According to r2SCAN, a freestanding sheet of SnS<sub>2</sub> (bilayer, 0° twist, S over deeper-lying S) has an IP of 7.04 eV.
At the rev-vdW-DF2 level, ordered Sn<sub>0.5</sub>Ge<sub>0.5</sub>Te<sub>0.25</sub>S<sub>0.25</sub>Se<sub>0.5</sub> [Pm, monoclinic] (1/1 superlattice) shows an average bond length from S to its 3 closest atoms of 2.687 Å and an average bond length from Te to its 3 closest atoms of 2.786 Å.